DFT results

C (Fd-3m), Mo on C's site, charge +1, spin 1/2, about C2v symmetry, nucleus: C with 3 C at 1.50 to 1.52 Å and 1 Mo at 1.85 Å, 1.85 Å from the atom with the most spin, mean of 2 alike / DD-PBE0 on HSE06 geometries / ¹³C Fermi contact term a: -13.2 MHz / dipolar part of the ¹³C hyperfine interaction, (A∥ − A_iso)/2: -0.85 MHz / spin density integrated over the atom's Voronoi cell: 0.016 electrons
4H-SiC (P6₃mc, hexagonal), complex of a vanadium atom occupying a silicon lattice site and a beryllium atom occupying a silicon lattice site, 4H polytype, charge 0, spin 1/2, on the hexagonal site of Si and the quasi-cubic site of Si, about C1 symmetry, nucleus: C with 3 Si at 1.86 Å, with the most spin / HSE06 hybrid DFT / ¹³C Fermi contact term a: 67.1 MHz / dipolar part of the ¹³C hyperfine interaction, (A∥ − A_iso)/2: 50.6 MHz / spin density integrated over the atom's Voronoi cell: 0.551 electrons / site-projected net spin of s character (PAW sphere): 0.019 electrons / p-orbital spin population in the atom's PAW sphere: 0.286 electrons